A complex of a substitutional C impurity at the N site and a substitutional C impurity at the B site in c-boron nitride (charge +1, spin 1/2, about Cs symmetry, nucleus: B with 3 N at 1.55 to 1.59 Å and 1 C at 1.60 Å, 1.6 Å from the atom with the most spin, mean of 2 alike) was studied in PBEsol on HSE06 geometries, where its isotropic ¹¹B hyperfine coupling a equals -3.35 MHz, its axial ¹¹B hyperfine coupling b (A∥ = a + 2b) equals 1.75 MHz, its quadrupole coupling eQVzz/h of ¹¹B equals -1.07 MHz and its net spin on the atom (in its Voronoi cell) equals 0.011 electrons.
A complex of a substitutional N impurity at the O site and a substitutional B impurity at the Mg site in MgO (magnesium monoxide) (space group Fm-3m) (charge +1, spin 1/2, about Cs symmetry, nucleus: B with 2 O at 1.41 Å, 1 N at 1.44 Å and 3 Mg at 2.43 to 2.47 Å, part of the defect, 1.44 Å from the atom with the most spin) was studied in r2SCAN on HSE06 geometries (remark: this charge is never the stable one; in a test radical the isotropic part was over 25% off the all-electron value), where its isotropic ¹¹B hyperfine coupling a equals -31.0 MHz and its axial ¹¹B hyperfine coupling b (A∥ = a + 2b) equals 3.60 MHz.
A complex of a substitutional Li impurity at the Al site and a substitutional B impurity at the Al site in wurtzite aluminium nitride (space group P6_3mc) (charge -1, spin 1/2, about C1 symmetry, nucleus: B with 4 N at 1.60 to 1.67 Å, part of the defect, 1.6 Å from the atom with the most spin) was studied in DD-PBE0 on HSE06 geometries, where its isotropic ¹¹B hyperfine coupling a equals -22.5 MHz, its axial ¹¹B hyperfine coupling b (A∥ = a + 2b) equals 2.52 MHz, its quadrupole coupling eQVzz/h of ¹¹B equals 0.33 MHz and its net spin on the atom (in its Voronoi cell) equals -0.013 electrons.
Within DD-PBE0 on HSE06 geometries, a complex of a substitutional B impurity at the C site and a substitutional Al impurity at the Si site in 4H-carborundum (space group P6_3mc) (4H polytype, charge +1, spin 1/2, on the hexagonal site of Si and the quasi-cubic site of C, about Cs symmetry, nucleus: B with 3 Si at 1.93 to 1.96 Å and 1 Al at 2.38 Å, part of the defect and with the most spin) (remark: this charge is never the stable one; probably depends on the cell's size) is found to have an isotropic ¹¹B hyperfine coupling a of 3.48 MHz, an axial ¹¹B hyperfine coupling b (A∥ = a + 2b) of 11.9 MHz, a quadrupole coupling eQVzz/h of ¹¹B of 4.69 MHz and a net spin on the atom (in its Voronoi cell) of 0.148 electrons.